Compound, Space group, Case, Functional, Vacuum work function [eV]
ThMn2Co3, P6/mmm, (11-22) surface, DFT (r2SCAN), 3.78